Crystal  Space group  Theory  Result
Ti3PtZn2  P4mm  hybrid DFT (HSE06)  density of states within about 0.2 eV of the Fermi level 0.368 states/eV per atom
Y3SeP2  Immm  DFT (PBEsol)  density of states within about 0.2 eV of the Fermi level 0.250 states/eV per atom; shear modulus (Hill average) 60.82 GPa; Young's modulus (Hill average) 149.2 GPa; Poisson's ratio (Hill average) 0.227; longitudinal speed of sound in a polycrystal 5.837 km/s; transverse speed of sound in a polycrystal 3.470 km/s
YB2C2  I4/mcm  HLE17  density of states within about 0.2 eV of the Fermi level 0.183 states/eV per atom
AlLa  Pm-3m  AM05  density of states within about 0.2 eV of the Fermi level 0.435 states/eV per atom; mean Fermi velocity 4.123 10⁵ m/s